| Formula | System | Functional | Ge–O_LG distance (LG: leaving group) [Å] | Modulus of the imaginary frequency ωi [1/cm] |
|---|---|---|---|---|
| the fourth transition state in the aqueous cleavage of the Ge-O bond of Ge(OH)F2-OSiH3 (a cluster model of SiGe's oxide) by F⁻ | 3 further explicit waters, etchant at 1 mol/L, associative path; at this point: H transfer | B3LYP-D4/C-PCM | 1.938 | 241 |
| the second transition state in the aqueous cleavage of the Ge-O bond of GeH3-OH by water | 3 further explicit waters, in pure water, associative path; at this point: Ge-O breaks and 2 H transfers | B3LYP-D4/C-PCM | 2.197 | 412 |